V_O + H near the interface of o-Hf0.5Zr0.5O2(100) on amorphous SiO2, at a depth of 1.9 Å in amorphous SiO2 from interface 1 by r²SCAN (remark: one site in one model; the passivant doesn't stay bonded at the defect; this method missed its lab check) -> relaxed O-H bond length, charge +1 0.966 Å, ν̃_harm(O-H), charge state +1 3740 cm-1, anharmonic ν(O-H), q = +1 3560 cm-1, harmonic ω(O-D) at charge state +1 2723 cm-1, anharmonic O-D stretching frequency, charge state +1 2627 cm-1
C_O + H near the interface of amorphous Al2O3 on amorphous InGaZn4O7, at a depth of 6.6 Å in amorphous InGaZn4O7 from interface 1 by r²SCAN (remark: one site in one model; the passivant doesn't stay bonded at the defect; its depth differs with its charge; this method missed its lab check) -> relaxed O-H bond length, charge +7 0.977 Å, ν̃_harm(O-H), charge state +7 3512 cm-1, anharmonic ν(O-H), q = +7 3265 cm-1, harmonic ω(O-D) at charge state +7 2557 cm-1, anharmonic O-D stretching frequency, charge state +7 2427 cm-1
missing gallium atom with 3 added H near the interface of amorphous SiO2 on amorphous InGaZnO4, at a depth of 2.6 Å in amorphous InGaZnO4 from interface 1 by r²SCAN (remark: one site in one model; this method missed its lab check) -> relaxed O-H bond length, charge 0 0.967 Å, ν̃_harm(O-H), charge state 0 3733 cm-1, anharmonic ν(O-H), q = 0 3556 cm-1, harmonic ω(O-D) at charge state 0 2718 cm-1, anharmonic O-D stretching frequency, charge state 0 2623 cm-1
Si dangling bond (backed by two C and one N) with added OH near the interface of nitrided SiO2 on 4H-SiC(11-20), 0.7 Å on the 4H-SiC side of interface 2 by r²SCAN (remark: one site in one model; its depth differs with its charge; this method missed its lab check) -> relaxed O-H bond length, charge 0 0.967 Å, ν̃_harm(O-H), charge state 0 3680 cm-1, anharmonic ν(O-H), q = 0 3463 cm-1, harmonic ω(O-D) at charge state 0 2679 cm-1, anharmonic O-D stretching frequency, charge state 0 2564 cm-1